C54 titanium digermanide by DFT-r2SCAN => second-largest principal plasma energy ħω_p as a fraction of the largest 0.97, fraction of incident solar radiation absorbed by a flat surface 42 %, daylight transmittance at a film thickness of 10 nm 19 %, Q<sub>LSP</sub> (−ε′/ε″) at 633 nm 0.00, reflectance at 633 nm 52 %, difference in %R between polarizations (λ = 633 nm) 10 points
TiMoRe2 in Fm-3m by DFT-r2SCAN => second-largest principal plasma energy ħω_p as a fraction of the largest 1, fraction of incident solar radiation absorbed by a flat surface 36 %, daylight transmittance at a film thickness of 10 nm 16 %, Q<sub>LSP</sub> (−ε′/ε″) at 633 nm 0.04, reflectance at 633 nm 59 %, difference in %R between polarizations (λ = 633 nm) 0 points
Ho2 Ni3 Si5 in #72 by DFT-r2SCAN => second-largest principal plasma energy ħω_p as a fraction of the largest 0.94, fraction of incident solar radiation absorbed by a flat surface 45 %, daylight transmittance at a film thickness of 10 nm 25 %, Q<sub>LSP</sub> (−ε′/ε″) at 250 nm 0.00, reflectance at 250 nm 43 %, difference in %R between polarizations (λ = 250 nm) 5 points
Sc2Si3 in P6/mmm by DFT-r2SCAN => second-largest principal plasma energy ħω_p as a fraction of the largest 1, fraction of incident solar radiation absorbed by a flat surface 46 %, daylight transmittance at a film thickness of 10 nm 22 %, Q<sub>LSP</sub> (−ε′/ε″) at 633 nm 0.00, reflectance at 633 nm 52 %, difference in %R between polarizations (λ = 633 nm) 5 points
Be1 Pt1 Zr1 in #62 by DFT-r2SCAN => second-largest principal plasma energy ħω_p as a fraction of the largest 0.82, fraction of incident solar radiation absorbed by a flat surface 44 %, daylight transmittance at a film thickness of 10 nm 28 %, Q<sub>LSP</sub> (−ε′/ε″) at 633 nm 0.07, reflectance at 633 nm 53 %, difference in %R between polarizations (λ = 633 nm) 10 points
PtAuTe4 in P2/m by r2SCAN+rVV10 => second-largest principal plasma energy ħω_p as a fraction of the largest 0.99, fraction of incident solar radiation absorbed by a flat surface 32 %, daylight transmittance at a film thickness of 10 nm 19 %, Q<sub>LSP</sub> (−ε′/ε″) at 633 nm 0.57, reflectance at 633 nm 70 %, difference in %R between polarizations (λ = 633 nm) 4 points
Ag2 In7 Zn1 in #139 by DFT-r2SCAN => second-largest principal plasma energy ħω_p as a fraction of the largest 0.91, fraction of incident solar radiation absorbed by a flat surface 16 %, daylight transmittance at a film thickness of 10 nm 15 %, Q<sub>LSP</sub> (−ε′/ε″) at 633 nm 1.38, reflectance at 633 nm 82 %, difference in %R between polarizations (λ = 633 nm) 1 points
Ag6GeO4(SO4) in I41/amd by DFT-r2SCAN (remark: only rough, in a semimetal) => second-largest principal plasma energy ħω_p as a fraction of the largest 0.99